Computed values

Calculations on the initial uptake of tetrakis(dimethylamido)hafnium after the inhibitor trichloro(propyl)silane (100 Pa; a layer with a one-molecule gap in each cell wherever it stays) on bare W(110) versus amorphous Si₃N₄ with surface densities of 4.3 nm⁻² NH₂ and 4.3 nm⁻² NH (precursor gas at 10 Pa) with transition-state theory on rev-vdW-DF2//r²SCAN+rVV10 (no better than guessing on published processes) (remark: this method missed its lab check on sticking probabilities; first steps on ideal surfaces, not a film's selectivity; one patch of a glass that a learned potential made; the slab has a lower form; this approach missed its lab check on selectivity; uptake on Si3N4 may be too low; uptake on W(110) is rough) yield a lg of the substrate-to-substrate uptake rate ratio, W(110) divided by Si₃N₄, T = 150 °C of 21.1 and a lg of the substrate-to-substrate uptake rate ratio, W(110) divided by Si₃N₄, T = 250 °C of 19.1.